Compound; Space group; Case; Method; Remark; Electron work function [eV]; measured
VTiGe2Si2; No. 5; (100) facet, 4.2 Å slab; LDA; -; 4.6; -
Co2GaAl intermetallic; -; slab cut parallel to the (110) plane, thickness t ≈ 8 Å; GGA-PBE; -; 4.8; -
SnGeO4; -; slab cut parallel to the (001) plane, thickness ≈ 8 Å, indexed as {101} in the underlying tetragonal cell, Se substituted for the outermost O; WC; -; 5.4; -
1T-TiLiS2; No. 164; (10-10) facet, 5.9 Å slab; GGA-PBEsol; -; 4.7; -
S phase (Al2CuMg); -; (001) facet, 14.2 Å slab; LDA; -; 4.2; -
tetragonal WSi2; -; (001) facet, 11.7 Å slab; GGA-PBE; -; 4.5; WSi2 (I4/mmm): work function = 4.62 eV
TiTaSi2 (titanium tantalum silicide); No. 71; (100) facet, 7.1 Å slab; GGA-PBE; -; 4.0; -
PbPd2As2 (lead palladium arsenide); No. 129; (100) facet, 4.4 Å slab; GGA-PBE; -; 4.4; -
MoP2 (molybdenum phosphide); No. 36; (100) facet, 9.4 Å slab; GGA-PBE; -; 4.4; -
Y2Te2Se; -; As on the Te site in a sheet, site fraction 1/14; GGA-PBEsol; doubtful; 5.8; -
AgIn intermetallic; No. 12; (100) facet, 9.6 Å slab; r²SCAN; doubtful: the k-mesh, or the interpolation on it, may be too coarse; 4.2; -
ScVC2 (scandium vanadium carbide); No. 166; (10-10) facet, 4.4 Å slab; GGA-PBE; -; 3.8; -
Cu3Ni intermetallic; -; slab cut parallel to the (111) plane, approximately 8 Å thick, with Co on the outermost Cu sites; GGA-PBEsol; -; 5.2; -
CoPt3Ni2 intermetallic; No. 123; (110) facet, 3.8 Å slab; LDA; -; 5.6; -
Li2IrGa intermetallic; No. 216; (110) facet, 6.3 Å slab; GGA-PBE; -; 3.7; -
RuOCl2; -; Fe on the Ru site in a sheet, -1% in-plane biaxial strain, 25% Fe doping; RPBE; doubtful: the k-mesh, or the interpolation on it, may be too coarse; 6.2; -
Mo; -; (111) facet, 8.1 Å slab; GGA-PBE; -; 4.0; work function = 4.3 eV (single crystal, (111) face, thermionic emission)
AuIn4 intermetallic; No. 68; (110) facet, 5.6 Å slab; GGA-PBEsol; -; 4.1; -
MgCuO3 (magnesium copper oxide); No. 148; (0001) facet, 13.7 Å slab; r²SCAN; -; 7.7; -
KHg2 intermetallic; No. 74; (110) facet, 4.3 Å slab; GGA-PBEsol; -; 2.7; -
rutile VO2; No. 136; (100) facet, 4.6 Å slab; GGA-PBEsol; doubtful; 5.3; VO2 (P21/c): work function = 4.81 eV
PtZnAl4 intermetallic; -; slab cut parallel to the (100) plane, approximately 9 Å thick, with Tl on the outermost Al sites; GGA-PBE; -; 3.8; -
WMo4 intermetallic; No. 69; (010) facet, 8.9 Å slab; GGA-PBE; -; 4.3; -
MgZn intermetallic; No. 12; (001) facet, 18.4 Å slab; GGA-PBE; -; 3.7; -
B2 CoFe; Pm-3m; (110) surface, 7.9 Å film; GGA-PBE; -; 4.6; -
TiPBr; No. 59; isolated sheet, 1 monolayer; PBE+D3(BJ); -; 5.4; -
Nb2C (niobium carbide); -; slab cut parallel to the (10-10) plane, approximately 8 Å thick, with Ta on the outermost Nb sites; r²SCAN; -; 3.7; -
η2-CuAl; -; (100) facet, 6.0 Å slab; revPBE; -; 4.1; -
BaCo2As2 (barium cobalt arsenide); No. 139; (101) facet, 7.4 Å slab; PW91; -; 3.4; -
HfPtSi (hafnium platinum silicide); No. 62; (010) facet, 3.9 Å slab; GGA-PBE; doubtful; 4.5; -
HfSiTe; P4/nmm; (100) surface, 5.5 Å film; WC; -; 4.3; -
NbV; Cmmm; (010) surface, 18.6 Å film; GGA-PBE; -; 4.5; -